First-principles data

r2SCAN + a wind-force scattering model run on cubic Ta (Im3̄m), Zn solute–vacancy exchange jump into a neighboring Ta site, 2.86 Å jump with fractional vector 0.5, 0.5, 0.5 (remark: this method missed its lab check; its sign is often wrong in transition metals) finished: electromigration wind-force coefficient K, Z*_wind × ρ, with j parallel to the jump vector (negative = force in the direction of electron flow) = 64 micro-ohm cm
PBEsol + a wind-force scattering model run on Au (Fm-3m), jump of one solute Ni atom into a neighboring Au vacancy, 2.92 Å jump with fractional vector 0, 0.5, 0.5 (remark: the same calculation in r2SCAN missed its lab check; not relaxed in its magnetic state) finished: electromigration wind-force coefficient K, Z*_wind × ρ, with j parallel to the jump vector (negative = force in the direction of electron flow) = -100 micro-ohm cm
RPBE + a wind-force scattering model run on monoclinic AuAl (P2₁/m), vacancy-mediated Au self-diffusion jump, 3.1 Å jump with fractional vector -0.12, 0, -0.48, from the 2e Au site whose nearest neighbor is Al at 2.61 Å to the 2e Au site whose nearest neighbor is Al at 2.59 Å, cell with β = 92° (remark: the same calculation in r2SCAN missed its lab check) finished: electromigration wind-force coefficient K, Z*_wind × ρ, with j parallel to the jump vector (negative = force in the direction of electron flow) = -58 micro-ohm cm
PBEsol + a wind-force scattering model run on Mo (Im-3m), jump of one solute Ir atom into a neighboring Mo vacancy, 2.73 Å jump with fractional vector 0.5, 0.5, 0.5 (remark: the same calculation in r2SCAN missed its lab check; its sign is often wrong in transition metals) finished: electromigration wind-force coefficient K, Z*_wind × ρ, with j parallel to the jump vector (negative = force in the direction of electron flow) = -199 micro-ohm cm
LAK + a wind-force scattering model run on Al4Ca (I4/mmm), jump of one host Al atom into a neighboring Al vacancy, 2.65 Å jump with fractional vector 0, 0.5, 0.14, from the 4d Al site to the 4e Al site (remark: the same calculation in r2SCAN missed its lab check; the scattering model may not suit this case) finished: electromigration wind-force coefficient K, Z*_wind × ρ, with j parallel to the jump vector (negative = force in the direction of electron flow) = -96 micro-ohm cm
PBEsol + a wind-force scattering model run on trigonal Pd₂Al₃ (P3̄m1), vacancy-mediated Pd self-diffusion jump, 2.93 Å jump with fractional vector 0.33, 0.67, -0.31 (remark: the same calculation in r2SCAN missed its lab check; its sign is often wrong in transition metals) finished: electromigration wind-force coefficient K, Z*_wind × ρ, with j parallel to the jump vector (negative = force in the direction of electron flow) = -279 micro-ohm cm
LAK + a wind-force scattering model run on tetragonal W₅Si₃ (I4/mcm), vacancy-mediated W self-diffusion jump, 2.73 Å jump with fractional vector -0.2, 0.2, 0, from the 16k W site to an equivalent one (remark: the same calculation in r2SCAN missed its lab check; the calculated sign isn't robust; its sign is often wrong in transition metals) finished: electromigration wind-force coefficient K, Z*_wind × ρ, with j parallel to the jump vector (negative = force in the direction of electron flow) = -28 micro-ohm cm
PBEsol + a wind-force scattering model run on tetragonal Hf₂Si (I4/mcm), vacancy-mediated Si self-diffusion jump, 2.59 Å jump with fractional vector 0, 0, -0.5 (remark: the same calculation in r2SCAN missed its lab check; the scattering model may not suit this case; its sign is often wrong in transition metals) finished: electromigration wind-force coefficient K, Z*_wind × ρ, with j parallel to the jump vector (negative = force in the direction of electron flow) = 340 micro-ohm cm
r2SCAN + a wind-force scattering model run on cubic Ag (Fm3̄m), Sb solute–vacancy exchange jump into a neighboring Ag site, 2.9 Å jump with fractional vector 0, 0.5, 0.5 (remark: this method missed its lab check) finished: electromigration wind-force coefficient K, Z*_wind × ρ, with j parallel to the jump vector (negative = force in the direction of electron flow) = -580 micro-ohm cm
PBEsol + a wind-force scattering model run on tetragonal Al₃Zr (I4/mmm), vacancy-mediated Al self-diffusion jump, 2.95 Å jump with fractional vector 0, -0.5, -0.13, from the 4c Al site to the 4e Al site, D023 structure (remark: the same calculation in r2SCAN missed its lab check; the scattering model may not suit this case; its sign is often wrong in transition metals) finished: electromigration wind-force coefficient K, Z*_wind × ρ, with j parallel to the jump vector (negative = force in the direction of electron flow) = -65 micro-ohm cm
RPBE + a wind-force scattering model run on cubic Nb (Im3̄m), In solute–vacancy exchange jump into a neighboring Nb site, 2.86 Å jump with fractional vector 0.5, 0.5, 0.5 (remark: the same calculation in r2SCAN missed its lab check; its sign is often wrong in transition metals) finished: electromigration wind-force coefficient K, Z*_wind × ρ, with j parallel to the jump vector (negative = force in the direction of electron flow) = 73 micro-ohm cm
LAK + a wind-force scattering model run on orthorhombic Al₃Ni (Pnma), vacancy-mediated Al self-diffusion jump, 2.83 Å jump with fractional vector 0, -0.39, 0, from the 8d Al site to an equivalent one (remark: the same calculation in r2SCAN missed its lab check; its sign is often wrong in transition metals) finished: electromigration wind-force coefficient K, Z*_wind × ρ, with j parallel to the jump vector (negative = force in the direction of electron flow) = -40 micro-ohm cm
LAK + a wind-force scattering model run on cubic W (Im3̄m), Ge solute–vacancy exchange jump into a neighboring W site, 2.74 Å jump with fractional vector 0.5, 0.5, 0.5 (remark: the same calculation in r2SCAN missed its lab check; its sign is often wrong in transition metals) finished: electromigration wind-force coefficient K, Z*_wind × ρ, with j parallel to the jump vector (negative = force in the direction of electron flow) = 32 micro-ohm cm
PBEsol + a wind-force scattering model run on orthorhombic ZrAl (Cmcm), vacancy-mediated Al self-diffusion jump, 2.64 Å jump with fractional vector 0, -0.14, 0.5 (remark: the same calculation in r2SCAN missed its lab check; not relaxed in its magnetic state; its sign is often wrong in transition metals) finished: electromigration wind-force coefficient K, Z*_wind × ρ, with j parallel to the jump vector (negative = force in the direction of electron flow) = -117 micro-ohm cm
RPBE + a wind-force scattering model run on tetragonal Mo₅Si₃ (I4/mcm), vacancy-mediated Mo self-diffusion jump, 2.45 Å jump with fractional vector 0, 0, -0.5, from the 4b Mo site to an equivalent one (remark: the same calculation in r2SCAN missed its lab check; its sign is often wrong in transition metals) finished: electromigration wind-force coefficient K, Z*_wind × ρ, with j parallel to the jump vector (negative = force in the direction of electron flow) = -232 micro-ohm cm
PBEsol + a wind-force scattering model run on cubic OsAl (Pm3̄m), vacancy-mediated Os self-diffusion jump, 3 Å jump with fractional vector 1, 0, 0 (remark: the same calculation in r2SCAN missed its lab check; its sign is often wrong in transition metals) finished: electromigration wind-force coefficient K, Z*_wind × ρ, with j parallel to the jump vector (negative = force in the direction of electron flow) = -91 micro-ohm cm